Compound  Symmetry  System  Theory  Remark  Result
reaction Mg(O₂CH)(g) + e⁻ → Mg⁺(g) + O₂CH(g) + 2e⁻  -  -  B2GP-PLYP-D3(BJ)//ωB97X-D3(BJ)  not checked against measurements  thermochemical threshold at 0 K 11.42 eV
monoclinic-phase HfO₂(1̄11) with no adsorbates  -  reaction Hf(NMe2)3* → Hf(NMe2)2* + NMe2* (further dissociation; following Hf(NMe2)4 → Hf(NMe2)3* + NMe2*; the grafted Hf is bonded to three O of the surface), A = 1.31 nm² per surface cell  RPBE//r²SCAN+rVV10  not checked against measurements  ΔE_rxn 1.41 eV
La2Ni2In  Pbam  r2SCAN structure, axes c < a < b  r²SCAN + spin-orbit coupling  -  ballistic-limit conductance per cross-sectional area, current crossing the (001) plane 0.426 ×10¹⁵ S/m²; ballistic-limit conductance per cross-sectional area, current crossing the (100) plane 0.248 ×10¹⁵ S/m²; ballistic-limit conductance per cross-sectional area, current crossing the (010) plane 0.293 ×10¹⁵ S/m²; ballistic-limit conductance per cross-sectional area, current crossing the (110) plane 0.265 ×10¹⁵ S/m²; ballistic-limit conductance per cross-sectional area, current crossing the (101) plane 0.398 ×10¹⁵ S/m²; ballistic-limit conductance per cross-sectional area, current crossing the (011) plane 0.424 ×10¹⁵ S/m²
decomposition of surface-bound HN(CH₃)₂ to surface-bound CH₃NHCH₂ and hydrogen adatom on Ru(0001)  -  -  RPBE//rev-vdW-DF2  -  barrier height from the adsorbed reactant to the transition state 0.79 eV; apparent activation barrier, referenced to the gas-phase reactant 0.36 eV
tin–rhenium neutral-atom pair in isolation  -  lowest potential curve found, separated-atom asymptote set to zero  scalar-relativistic Hartree-Fock  not checked against measurements  interatomic potential energy U(r) at r = 0.9 Å 461.3 eV; interatomic potential energy U(r) at r = 1 Å 293.5 eV
amorphous 3:1:2 indium-gallium-zinc oxide  -  O atom (neighbours Ga at 1.87 Å (which has 4 O), In at 2.17 Å (5 O), In at 2.21 Å (6 O); 2.96 Å from the defect) at an O vacancy (charge 0; the missing O was bonded to 1 In, 1 Ga and 2 Zn; nearest metals Ga at 1.7 Å, Zn at 1.8 Å, Zn at 1.9 Å, In at 2.6 Å and Ga at 3.3 Å), 1 eV broadening, energies calibrated against the measured ZnO peak  r²SCAN with a full core hole  such values missed their lab check; a learned potential made the glass  photon energy at which the O K-edge absorption cross section first reaches 0.25 Mb 531.53 eV; O K-edge XAS intensity-weighted average energy (IWAE, 528–548 eV) 538.28 eV; photon energy of the 1st of 2 absorption maxima at the oxygen K edge 534.2 eV; O K-edge absorption peak energy (2nd of 2 peaks) 537.5 eV
nickel–osmium neutral-atom pair in isolation  -  most stable electronic state found  scalar-relativistic r²SCAN  -  ΔE from the lowest to the next-lowest electronic configuration found at R = 2 Å 0.12 eV
H interstitial in amorphous In-Ga-O (In:Ga = 3:1)  -  average over samples  r²SCAN + transition-state theory  a learned potential made the glass; the activation energy is too high, to judge by measurements  activation energy of the defect diffusion coefficient, charge +1, 100–400 °C 1.23 eV
amorphous Si₃N₄ film surface with NH₂ and NH site densities of 4.3 and 4.3 nm⁻², respectively  -  reaction [C4H10O3Si]H* + Hf(NMe2)4 → [C4H10O3Si]Hf(NMe2)3* + HNMe2 (Hf(NMe2)4 = tetrakis(dimethylamido)hafnium) at a full inhibitor layer of butyltrihydroxysilane (bound by Si(nBu)(OH)3 + NH2* → SiC4H11O3* + NH3; 3.4 per nm²), A = 1.16 nm² per cell  r²SCAN+rVV10  one patch of a glass that a learned potential made; the slab has a lower form  Bader atomic charge of the O atom taking part in the reaction, at the transition state -1.53 e; Bader atomic charge of the H atom taking part in the reaction, at the transition state 0.56 e; Bader atomic charge of the Hf atom taking part in the reaction, at the transition state 2.42 e; Bader atomic charge of the N atom taking part in the reaction, at the transition state -1.25 e
amorphous GaZnO_x (Ga/Zn = 2/1)  -  O atom (neighbours Ga at 1.84 Å (which has 4 O), Ga at 1.89 Å (3 O), Ga at 2.06 Å (5 O); 2.91 Å from the defect) at an O vacancy (charge +1; the missing O was bonded to 2 Ga and 1 Zn; nearest metals Zn at 1.6 Å, Ga at 1.7 Å, Ga at 2.7 Å, Ga at 3.2 Å and Ga at 3.5 Å)  HSE06 on r²SCAN geometries  a learned potential made the glass; this form is never the stable one in HSE06  local s spin magnetization inside the PAW sphere 0.004 electrons; on-site p spin magnetisation within the PAW radius 0.089 electrons
a-SiO₂  -  one CO molecule, at the bottleneck of one simulation cell, within a ring of 9 Si and 9 O, centered 2.25 Å from the nearest atom of the unperturbed glass, shortest contact C···O 2.56 Å  rev-vdW-DF2 on r²SCAN+rVV10 geometries  not checked against measurements; a learned potential made the glass  Ea for permeation (highest transition state on the easiest route through the glass vs. the free gas) 0.92 eV; diffusion barrier (highest point on the lowest-barrier path through the glass, relative to the lowest-energy site) 1.25 eV
wurtzite ZnO  -  vacancy–magnesium defect pair (V_Zn–Mg_Zn), charge 0, spin 1, about C1 symmetry, nucleus: Zn with 4 O at 1.93 to 2.01 Å, 3.97 Å from the atom with the most spin  hybrid DFT (HSE06)  the isotropic part lacks core polarization  smallest-magnitude principal value of the ⁶⁷Zn hyperfine tensor -6.89 MHz; ⁶⁷Zn HFC tensor eigenvalue of intermediate magnitude -9.96 MHz; largest-magnitude principal value of the ⁶⁷Zn hyperfine tensor -10.3 MHz
surface step RhCl(CO)₂* + H* → Rh(CO)₂* + HCl* on the Al/Rh-terminated (110) face of RhAl  -  -  harmonic transition-state theory on rev-vdW-DF2  this method missed its lab check on barriers; only an estimate, as no saddle converged  log₁₀(k1/s⁻¹), forward step, per site with θ = 1 for each adsorbed reactant, T = 200 °C -4.5; log₁₀(k1/s⁻¹), forward step, per site with θ = 1 for each adsorbed reactant, T = 300 °C -1.2; log₁₀(k1/s⁻¹), forward step, per site with θ = 1 for each adsorbed reactant, T = 400 °C 1.0; common logarithm of the rate constant of the back reaction in s⁻¹ per site, at 300 °C and unit coverages 3.7
oxygen–rhenium neutral-atom pair in isolation  -  most stable electronic state found  scalar-relativistic r²SCAN  -  energy of the highest occupied orbital at an internuclear distance of 1.1 Å -4.62 eV; energy of the highest occupied orbital at an internuclear distance of 1.2 Å -4.87 eV; energy of the highest occupied orbital at an internuclear distance of 1.3 Å -5.01 eV; energy of the highest occupied orbital at an internuclear distance of 1.4 Å -5.10 eV; energy of the highest occupied orbital at an internuclear distance of 1.5 Å -5.21 eV
N on O's site in amorphous In-Ga-Zn oxide (In:Ga:Zn = 4:2:3)  -  at an O site originally bonded to Zn at 2.08 Å, In at 2.11 Å, In at 2.18 Å, In at 2.21 Å, Fermi level at the conduction band minimum, against ½N2 and ½O2  hybrid DFT (HSE06)  a learned potential made the glass; not checked against measurements, and a related check on crystals missed; one site in one model  E^f (q = +1) 5.79 eV; E^f (q = -1) 4.30 eV
polar orthorhombic (Pca21) HfO2 with Ce on 6.25% of the cation sites, with the dopants filling adjacent cation planes in turn, normal to the polar phase's b axis  -  stress-free, Hf30Ce2O64 cell, uniform polarization reversal through the tetragonal structure  r²SCAN+rVV10  this method missed its lab check; real films switch at far lower fields  intrinsic coercive field from the maximum slope of the switching path, forward 17.8 MV/cm; intrinsic coercive field from the maximum slope of the switching path, backward 17.8 MV/cm
neon–rhodium neutral-atom pair in isolation  -  most stable electronic state found  scalar-relativistic r²SCAN  -  energy of the highest occupied orbital at an internuclear distance of 0.2 Å -4.85 eV; energy of the highest occupied orbital at an internuclear distance of 0.25 Å -4.12 eV; energy of the highest occupied orbital at an internuclear distance of 0.3 Å -4.20 eV; energy of the highest occupied orbital at an internuclear distance of 0.35 Å -4.66 eV; energy of the highest occupied orbital at an internuclear distance of 0.4 Å -5.40 eV; energy of the highest occupied orbital at an internuclear distance of 0.45 Å -4.92 eV
gas-phase reaction Hf(CH3)2Cp2 + B(OH)(OSiH3)2 → Hf(OB(OSiH3)2)(CH3)Cp2 + CH4  -  second reactant: a molecular model of boron's hydroxyl; surface modeled: silica  PW6B95-D3(BJ)//ωB97X-D3(BJ)  not checked against measurements  enthalpic barrier at 298 K from infinitely separated reactants along the singlet reaction path 14.8 kJ/mol
gaseous Te(NH2)(NEtMe)  -  name: amido(ethylmethylamido)tellurium  ωB97M-V//ωB97X-D3(BJ)  the ion is at best metastable  energy change of the cation on relaxation from the neutral geometry -0.88 eV
gas-phase reaction Al(CH3CH(CH2)CH3)2(CH2CHCH2) → Al(CH3CH(CH2)CH3)(CH2CHCH2)(CH3) + CH3CHCH2  -  -  transition-state theory on ωB97M-V//PBE0-D3(BJ) with Lindemann falloff  this method missed its lab check on main-group rates; a bond opens before this saddle, over an unknown barrier  upper bound on the rate constant as log10(k/s⁻¹), 300 °C, 100 Pa N₂ -0.8
gaseous BH2(NH2)  -  name: aminoborane  binary-encounter-Bethe (BEB) theory on Hartree-Fock orbitals with an ωB97M-V threshold  not checked against measurements  peak electron-impact total ionization cross section (TICS) 5.07 Å²; E(σ_max) for electron-impact ionization 74 eV
TiC  Fm3̄m  silicon-on-titanium substitution (Si_Ti), chemical-potential range limited by precipitation of the pure elements or by vacancies forming spontaneously, without other compounds as competing phases  RPBE on r²SCAN geometries  not checked against measurements  Si impurity formation energy in the Ti-rich limit, referenced to bulk Si 2.93 eV; Si impurity formation energy in the C-rich limit, referenced to bulk Si 2.43 eV
the reaction Ir(CH2CHCH2)2(CH2CHCH)* → Ir(CH2CHCH2)2* + CH2CHCH* on Ir(211)  -  -  r²SCAN+rVV10//rev-vdW-DF2  the same calculation in rev-vdW-DF2 missed its lab check  barrier height from the adsorbed reactant to the transition state 0.20 eV
PdP₂  C2/c  -  RPBE//rev-vdW-DF2  not checked against measurements; counts from a falsely ferromagnetic state of an element  harmonic Gibbs free energy of formation at 200 °C from solid Pd and black phosphorus -0.431 eV per atom; harmonic Gibbs free energy of formation at 300 °C from solid Pd and black phosphorus -0.426 eV per atom; harmonic Gibbs free energy of formation at 400 °C from solid Pd and black phosphorus -0.421 eV per atom
an isolated pair of neutral N and Ni atoms  -  lowest electronic state found, classical scattering by the repulsive part of the potential, by centre-of-mass energy  scalar-relativistic ωB97M-V  not checked against measurements  cross section for momentum transfer at an energy of 100 eV 1.89 Å²; cross section for momentum transfer at an energy of 300 eV 1.11 Å²; cross section for momentum transfer at an energy of 1000 eV 0.557 Å²; cross section for momentum transfer at an energy of 3000 eV 0.237 Å²
gas-phase electron-impact dissociative ionization Ga(O₂CH) + e⁻ → O₂CH⁺ (rearranged) + Ga + 2e⁻  -  -  PBE0-D3(BJ)//ωB97X-D3(BJ)  not checked against measurements  thermochemical threshold at 0 K 12.27 eV
fluorite-type CoSi2  Fm-3m  Mn on Co's site  RPBE  not checked against measurements  principal value of the isotropic elastic dipole tensor, P (positive = expansive) 4.1 eV
Ti3Rh5  Pbam  r2SCAN structure, axes c < a < b  r²SCAN + spin-orbit coupling  -  ρλ along the a axis at constant λ 23.2 ×10⁻¹⁶ Ω m²; ρλ along the b axis at constant λ 16.1 ×10⁻¹⁶ Ω m²; resistivity–mean free path product for transport along c, constant-λ approximation 18.8 ×10⁻¹⁶ Ω m²; resistivity × mean free path (constant MFP, based on direction-averaged conductivity) 18.9 ×10⁻¹⁶ Ω m²
gas-phase silylation Si(CH3)3(N(CH3)2) + Si2H6 → CH3Si(CH3)2SiH3 + SiH3N(CH3)2  -  -  ωB97X-D3(BJ)  -  Si-Si distance (new bond in the first product) 2.33 Å; Si-Si Mayer bond order (new bond in the first product) 0.93; Hirshfeld atomic charge of the silicon at the reaction centre in the first product 0.29 e; new Si–N bond length in the second product 1.72 Å; Si–N Mayer bond order in the second product (new bond) 1.11; Hirshfeld (stockholder) charge on the second product's Si atom 0.34 e
amorphous InZnO_x (In/Zn = 1/3)  -  O atom (neighbours Zn at 1.90 Å (which has 4 O), Zn at 1.92 Å (3 O), Zn at 2.13 Å (5 O), Zn at 2.16 Å (5 O); 3.42 Å from the defect) at an O vacancy (charge +1; the missing O was bonded to 1 In and 3 Zn; nearest metals Zn at 1.8 Å, Zn at 2.0 Å, Zn at 2.4 Å, In at 2.6 Å and Zn at 3.1 Å)  HSE06 on r²SCAN geometries  not checked against measurements; a learned potential made the glass; it may ionize in a larger cell; this form is never the stable one in HSE06  ¹⁷O a_iso -20.6 MHz; principal ¹⁷O HFCC (smallest in magnitude) -14.1 MHz; intermediate-magnitude ¹⁷O A-tensor principal component -14.4 MHz; ¹⁷O hyperfine coupling Azz (largest-magnitude principal value) -33.4 MHz
interstitial H in amorphous Ga-Zn oxide (Ga:Zn = 1:2)  -  mean over samples, Fermi level at the conduction band minimum, against ½H2  DFT (r2SCAN)  a learned potential made the glass; not checked against measurements  defect formation energy at the lowest-energy site, q = +1 -0.95 eV; most-stable-site formation energy (charge -1, only hydridic H counted at -1) 0.29 eV
gas-phase dissociation Ga(SMe)3 → Ga(SMe)2 + SMe  -  -  B2GP-PLYP-D3(BJ)//ωB97X-D3(BJ)  not checked against measurements  ΔE_diss(0 K) 3.35 eV